Sb2TeSe2 (Pnma) (temperature: 600, carriers: electrons, doping: 19) was studied in strained cells' stresses (r²SCAN+rVV10), where its longitudinal modulus used as AMSET input equals 34 GPa.
Ba3Bi4 (P2_13) (temperature: 300, bands: hse06, carriers: holes, doping: 19) was studied in strained cells' stresses (r²SCAN+rVV10), where its longitudinal modulus used as AMSET input equals 42 GPa.
Within strained cells' stresses (r²SCAN+rVV10), stannite Cu2HgSiTe4 (temperature: 600, bands: hse06, carriers: electrons, doping: 19) is found to have a longitudinal modulus used as AMSET input of 89 GPa.
Within strained cells' stresses (r²SCAN), CdZn2Te3 (Cc) (temperature: 600, bands: hse06, carriers: holes, doping: 19) is found to have a longitudinal modulus used as AMSET input of 74 GPa.
NaBiSe2 (Fd-3m) (temperature: 600, bands: hse06, carriers: electrons, doping: 19) was studied in strained cells' stresses (r²SCAN+rVV10), where its longitudinal modulus used as AMSET input equals 77 GPa.
Bi2Nb3Te5 (I-43m) (temperature: 600, bands: hse06, carriers: holes, doping: 19) was studied in strained cells' stresses (r²SCAN+rVV10), where its longitudinal modulus used as AMSET input equals 184 GPa.
Ge3TeSe2 (Pnma) (temperature: 600, bands: hse06, carriers: electrons, doping: 19) was studied in strained cells' stresses (r²SCAN+rVV10), where its longitudinal modulus used as AMSET input equals 49 GPa.
Within strained cells' stresses (r²SCAN+rVV10), AlTe (P63/mmc) (temperature: 600, bands: hse06, carriers: holes, doping: 19) is found to have a longitudinal modulus used as AMSET input of 46 GPa.
Ge2SbTe2 (R3m) (temperature: 300, bands: hse06, carriers: electrons, doping: 19) was studied in strained cells' stresses (r²SCAN+rVV10), where its longitudinal modulus used as AMSET input equals 71 GPa.
Within strained cells' stresses (r²SCAN+rVV10), SrZn2Sb2 (Pnma) (temperature: 300, bands: hse06, carriers: holes, doping: 19) is found to have a longitudinal modulus used as AMSET input of 76 GPa.
Within strained cells' stresses (r²SCAN+rVV10), CuCdAuSiTe4 (Pc) is found to have a longitudinal modulus used as AMSET input of 83 GPa.
beta-iron tetraphosphide (C2/c) was studied in strained cells' stresses (r²SCAN), where its longitudinal modulus used as AMSET input equals 315 GPa.